First-principles data

Zn7Ni8SnO16 in R-3m | HSE06 | theoretical Eg 1.5 eV
ScBiO4 in I4_1md, No. 109 | r²SCAN+rVV10 | crystal density 6.85 g/cm^3 | energy above the convex hull of competing phases 40 meV atom⁻¹ | E_coh per atom 5.21 eV atom⁻¹
Sr3Ge2O7 in I4/mmm, No. 139 | r2SCAN | B0 152 GPa
CdNiLa in Cmcm, No. 63 | r2SCAN | B0 60 GPa
In7V8SbO28 in C2 | r²SCAN+U | ΔHf -2.2 eV atom⁻¹
Mn3C2 in R-3c, (01-12) surface | r2SCAN (remark: on (01−12), next to Mn) | r2SCAN E_act for surface dissociation of CH4 (gas-phase initial state) 0.868 eV | CH4 dissociated-state energy with the fragments next to each other (r2SCAN meta-GGA) 0.21 eV | r2SCAN transition-state energy for CH4 dissociation 0.87 eV
Ti2ZrGe (101) surface in P4_2/n, No. 86 | r2SCAN | specific surface energy 1.9 J/m²
TiGe2O6 in C2/c, No. 15 | r²SCAN+rVV10 | B0 97 GPa